Computed values

Q: What does r2SCAN meta-GGA give for rhombohedral AlIn2YO6 (R3) (+0.8% uniaxial strain along [0001])?
A: The calculated band gap is 2.97 eV.

Task: estimate the mBJ result for rhombohedral Al8P4Sb3As (R3m).
Answer: calculated band gap 1.22 eV